formula & symmetry & case & functional & remark & result \\
\hline
amorphous SiO$_{2}$ film surface with an areal OH density of 4.1/nm² & - & methoxo(methyl)bis(methylcyclopentadienyl)hafnium adsorbed on a full inhibitor layer of butylphosphonic acid (bound by BuPO3H2 + OH* → PC4H10O3* + H2O; 3.4 per nm²), 1.45 nm² cell, gas at 10 Pa & transition-state theory on optB88-vdW//r2SCAN+rVV10 & not checked against measurements; one patch of a glass that a learned potential made; the slab has a lower form; with estimated vibrations & log10 of the fractional coverage of physisorbed or chemisorbed intact molecules in equilibrium with the gas at 250 °C, not counting reactions -3.8 \\
polar orthorhombic (Pca21) Hf0.5Zr0.5O2 with Sr on 3.12% of the cation sites and compensating vacancies on 1.56% of the O sites & - & (111) film at +2% biaxial strain, one quasi-random Zr16Hf15SrO63 cell, single domain, axis 1 the long one and 3 along the polarization as counted from fluorite & r2SCAN+rVV10 & not checked against measurements & piezoelectric coefficient e$_{33}$ -1.37 C/m2; piezoelectric coefficient e$_{31}$ -2.11 C/m2; piezoelectric coefficient e$_{32}$ -1.85 C/m2; piezoelectric coefficient e$_{15}$ -0.40 C/m2; piezoelectric coefficient e$_{24}$ 0.61 C/m2 \\
amorphous silicon oxyfluoride (SiOF) whose F atomic fraction is 7% (represented by Si$_{36}$F$_{8}$O$_{68}$) & - & reaction Si-O + HCl → Si-Cl + H-O of one molecule with one Si-O bond, at one 1.62 Å bond picked as typical, with the attacked Si bonded to 4 O, and the leaving O to 2 Si at an angle of 142° to the bond, with the molecule beside it, before it reacts & r2SCAN+rVV10 & the glass is a bond-switching model & net atomic charge on the attacked Si (Bader) 3.28 e; AIM charge on the departing oxygen atom -1.63 e; Bader charge q of the Cl from the incoming molecule -0.34 e; AIM charge on the hydrogen atom being transferred 0.36 e \\
bixbyite In$_{2}$O$_{3}$ & Ia$\bar{3}$ & $\mathrm{Ru_{i}}$, with the pure elements as reservoirs & r2SCAN with HSE06 band edges & a lower state may be missing; an unsure finite-size correction; not checked against measurements & defect formation enthalpy with the Fermi energy at midgap 1.18 eV; thermodynamically stable charge state at E$_{F}$ = E$_{VBM}$ + E$_{g}$/2 3 e \\
gas-phase reaction Re(CF3)(CO)5 → Re(CO)5 + CF3 & - & - & CCSD(T)//PBE0-D3(BJ) & - & bond-breaking enthalpy at 298 K 293.4 kJ/mol \\
Ca-doped polar orthorhombic HfO$_{2}$ (Pca2₁) with Ca on 6.25% of cation sites and charge-compensating vacancies on 3.12% of O sites & - & (001) film at 0% biaxial strain, one quasi-random Hf30Ca2O62 cell, single domain, axis 1 the long one and 3 along the polarization as counted from fluorite & DFT (PBEsol) & not checked against measurements & C11 355 GPa; C22 363 GPa; C33 368 GPa; C23 125 GPa; C13 116 GPa; C12 143 GPa \\
amorphous InGaZnO4 & - & Ga atom (neighbours O at 1.83, 1.87, 1.88 and 1.88 Å; nearest metal Ga at 2.92 Å; 4.43 Å from the defect) at an O vacancy (charge +1; the missing O was bonded to 2 In and 1 Zn; nearest metals In at 1.9 Å, In at 1.9 Å, Zn at 2.9 Å, Zn at 3.4 Å and Ga at 3.6 Å) & HSE06 on r2SCAN geometries & a learned potential made the glass; this form is never the stable one in HSE06 & s-projected atomic spin population (PAW sphere) 0.001 electrons; atomic p spin population (PAW sphere) 0.002 electrons; local d spin magnetization in the PAW sphere 0.001 electrons \\
diamond cubic Si & - & $\mathrm{Fe_{i}}$, charge 0, spin 1, about Td symmetry, nucleus: Si with 4 Si at 2.36 Å, 5.94 Å from the atom with the most spin, mean of 12 alike & hybrid DFT (HSE06) & the isotropic part lacks core polarization & Fermi-contact hyperfine coupling a for silicon-29 1.25 MHz; silicon-29 dipolar hyperfine coupling constant (A∥ − A$_{iso}$)/2 -0.08 MHz \\
dissociation of adsorbed AlH$_{3}$F into AlH$_{3}$* and F* on Al-terminated Al$_{3}$Ti(110) & - & - & harmonic transition-state theory on r2SCAN+rVV10//rev-vdW-DF2 & the same calculation in rev-vdW-DF2 missed its lab check on barriers & log10(k$_{f}$/s⁻¹) at 200 °C 7.7; log10(k$_{f}$/s⁻¹) at 300 °C 8.6; log10(k$_{f}$/s⁻¹) at 400 °C 9.2; lg(k$_{rev}$/s⁻¹) at 300 °C, site-normalised, unit coverages 11.0 \\
Sc-doped InGaZnO$_{4}$ (R3m, 6.25% of In sites, 7.7×10²⁰ cm⁻³) & - & crystal with Ga and Zn in separate layers, periodic array of neutral dopants, at the undoped r2SCAN lattice, no spin-orbit coupling & LAK on r2SCAN geometries & the same calculation in HSE06 missed its lab check & theoretical doping-induced band gap change between the host-like band edges 0.069 eV \\
α-Al$_{2}$O$_{3}$ & - & $\mathrm{Ru_{Al}}$, charge -1, no free-carrier scattering, averaged over directions & r2SCAN + T-matrix and Boltzmann transport & this method missed its lab check on dopants that give free carriers; the defect's scattering is probably a little low & defect density required to reduce the lattice thermal conductivity by 10% at 300 K 2.6e+19 cm⁻³; defect density required to reduce the lattice thermal conductivity by 50% at 300 K 4.5e+20 cm⁻³ \\
bare TiSi$_{2}$(001) in the C54 phase & - & reaction Mo(cht)(CO)3 → C10H7MoO3* + H* (by C-H scission; Mo(cht)(CO)3 = tricarbonyl(cycloheptatriene)molybdenum), 1.57 nm² cell & r2SCAN+rVV10 & other bonds change too; the slab has a lower form & q$_{B}$(reacting Ti, TS) from Bader charge analysis 1.36 e; q$_{B}$(reacting C, TS) from Bader charge analysis -0.41 e; q$_{B}$(reacting H, TS) from Bader charge analysis -0.20 e \\
gaseous tris(dimethylamido)antimony (Sb(NMe2)3) & - & C atom (bonded to 3 H and N; one of 6 alike), isolated molecule & r2SCAN ΔSCF on r2SCAN+rVV10 geometries & its lab check passed, but lacked some of these elements & E$_{B}$(C 1s) (E$_{vac}$ = 0, calibrated to one experimental line) 290.87 eV; ΔBE(C 1s) vs. gas-phase CH$_{4}$ (reference C bonded to 4 H) 0.03 eV; ΔBE_initial(C 1s) vs. C bonded to 4 H in CH$_{4}$(g) 0.90 eV; final-state effect on the C 1s core-electron binding energy shift from C bonded to 4 H in gaseous CH$_{4}$ -0.87 eV \\
the gas-phase dissociation SiMe3(nBu) → SiMe3 + nBu & - & - & r2SCAN-D4//ωB97X-D3(BJ) & not checked against measurements & bond dissociation energy (BDE) at 0 K 3.46 eV \\
the reaction Ir(acac)2* + O* → Ir(acac)* + CH3C(O)2CHC(CH3)O* on Ir(111) & - & acac: acetylacetonate & RPBE//rev-vdW-DF2 & this method puts whole depositions too far uphill & Δ$_{r}$E for separately adsorbed species -0.33 eV \\
gaseous BCl2(OMe) & - & name: dichloro(methoxy)borane & ωB97M-V//ωB97X-D3(BJ) & - & proportion of Cl 3p character in the vertically ionised molecular orbital 98 %; rms radius of the orbital vacated by ionization without geometry relaxation 1.9 angstrom \\
polar orthorhombic (Pca21) ZrO$_{2}$ with Gd on 6.25% of the cation sites and Nb on 6.25% of the cation sites & - & stress-free, one quasi-random Zr28Gd2Nb2O64 cell & r2SCAN+rVV10 & not checked against measurements & a lattice parameter 5.281 angstrom; cell length b 5.075 angstrom; unit-cell edge c 5.097 angstrom \\
Sb on S's site in free-standing monolayer 1T-SnS2 & - & - & r2SCAN+rVV10 + spin-orbit coupling & the same atoms are lower as another defect; such values missed their lab check & double donor level (2+/1+) above E$_{v}$ 0.06 eV; double donor level (2+/1+) below E$_{c}$ 1.90 eV; defect level ε(+2/+1) with respect to the vacuum level -7.05 eV; donor level (1+/0) above E$_{v}$ 0.84 eV; donor level (1+/0) below E$_{c}$ 1.12 eV; defect level ε(+1/0) with respect to the vacuum level -6.28 eV \\
CHCHO* → HCO* + CH* on Cu(111) & - & - & RPBE//rev-vdW-DF2 & not checked against measurements & Δ$_{r}$E for separately adsorbed species 1.77 eV \\
atomically smooth, adsorbate-free Ir-terminated IrAl(111) with the CsCl structure & - & primitive surface cell & r2SCAN + Boltzmann transport & this method missed its lab check on pure metals & fraction of drift momentum lost in surface scattering, 1 - p (0 if specular) 0.691; surface-scattering contribution to the resistivity–thickness product per surface, thick-film limit 30.03 μΩ cm nm; diffuse fraction (1 − p) for the unrelaxed atomic positions, 0 for mirror-like reflection 0.690; (ρ − ρ$_{bulk}$)·d per surface of a thick film in the fully diffuse limit 43.47 μΩ cm nm \\
the gas-phase dissociative ionization e⁻ + NH3 → NH2⁺ + H + 2 e⁻ & - & - & PBE0-D3(BJ)//ωB97X-D3(BJ) & - & thermodynamic threshold (T = 0 K) 15.51 eV \\
the gas-phase dissociative ionization e⁻ + Al(tBu)Cl2 → AlCl2 + tBu⁺ + 2 e⁻ & - & - & PBE0-D3(BJ)//ωB97X-D3(BJ) & not checked against measurements & thermodynamic threshold (T = 0 K) 9.55 eV \\
MoCl$_{5}$* → MoCl$_{4}$* + Cl* on Mo(110) already carrying 5.3 × 10¹⁴ H adatoms/cm² & - & 1.12 nm² cell & optB88-vdW//rev-vdW-DF2 & the same calculation in rev-vdW-DF2 missed its lab check on clean surfaces' barriers; further bonds break past the saddle; the top lies below the separated reactants or products & saddle-point energy with respect to the gaseous reactant -6.27 eV \\
gas-phase reaction Cu(nacnac)(thf) → Cu(nacnac) + THF & - & nacnac: N,N'-dimethyl-2,4-pentanediiminato, thf: tetrahydrofuran & a collision-limit estimate on r2SCAN-D4//PBE0-D3(BJ) & not checked against measurements & log₁₀ of the upper-bound high-pressure-limit rate coefficient in s⁻¹ at 200 °C 12.9 \\
α-PbO2-type TiO2 with 2 Zr for Ti in 8 formula units & - & one quasi-random cell, stress-free & DFT (PBEsol) & the same calculation in r2SCAN+rVV10 missed its lab check; these methods wrongly put other TiO2 phases below rutile; the α-PbO2-type cell's phonons weren't tested & energy difference ΔE relative to the rutile structure -55.0 meV per formula unit \\
solid Zr2(acac)2(OiPr)6 & - & molecular crystal, space group P-1, 1 formula unit per primitive cell & PBE0-D4//rev-vdW-DF2 & the same calculation in rev-vdW-DF2 missed its lab check on differences between like compounds; melting and decomposition are ignored; this method overstates metal-organics' vapor pressures, on average over tenfold; the volume may be wrong, to judge by measurements & vapour pressure at 25 °C expressed as log₁₀(p/Pa) -0.6; vapour pressure at 100 °C expressed as log₁₀(p/Pa) 4.1; vapour pressure at 150 °C expressed as log₁₀(p/Pa) 6.2; vapour pressure at 200 °C expressed as log₁₀(p/Pa) 7.9; subl. temp. (VP = 1 mmHg) 338 K \\
reaction Ta(N(CH3)2)* + H* → Ta* + HN(CH3)2* on Si-terminated TaSi2(10-12) & - & - & optB88-vdW//rev-vdW-DF2 & this method puts whole depositions too far uphill & Δ$_{r}$E for separately adsorbed species 1.11 eV \\
β-Si$_{3}$N$_{4}$(0001) at surface densities of 6.0 F nm⁻² and 6.0 NH nm⁻² & - & etch step (*N)2SiF2 + HF(g) → (*N)SiF3 + *NH (HF breaking the Si-N back bond; once the site has reacted with 1 HF; the site also has a dative bond to *NH2), 1.50 nm² cell & r2SCAN+rVV10 & a lower adsorbed state, with the proton already passed, may exist & zero-point energy term ΔZPE in the reaction barrier from the adsorbed state -0.07 eV; zero-point contribution to the adsorption energy of the reactant 0.08 eV \\
an isolated pair of neutral Tl and Pb atoms & - & lowest electronic state found, head-on collision, by centre-of-mass energy & scalar-relativistic Hartree-Fock & not checked against measurements & r$_{min}$(E = 300 eV) 1.086 angstrom; r$_{min}$(E = 1000 eV) 0.821 angstrom; r$_{min}$(E = 3000 eV) 0.612 angstrom \\
Co at the coincidence interface of Ru(0001) with Ti(0001) & - & substituting on the most open Ru site, one solute atom per 1.01 nm², matched at 16:13 surface cells, rotated by 13.9°, Ti strained by 2.2% and 2.2% & DFT (r2SCAN) & not checked against measurements; an idealized interface, with no sites tried inside the Ti & energy change on moving the solute from a substitutional site in bulk Ru to the segregation site -0.53 eV \\
H transfer from NH$_{3}$* to Me-amd* to form HMe-amd* and NH$_{2}$* on Rh(111) & - & HMe-amd: N,N'-dimethylacetamidine, Me-amd: N,N'-dimethylacetamidinate & rev-vdW-DF2 & this method missed its lab check & activation energy relative to the separately adsorbed reactants 0.68 eV \\
gas-phase dissociative ionization e⁻ + CdMe → Cd⁺ + CH3 + 2 e⁻ & - & - & B2GP-PLYP-D3(BJ)//ωB97X-D3(BJ) & not checked against measurements & thermodynamic threshold (T = 0 K) 9.20 eV \\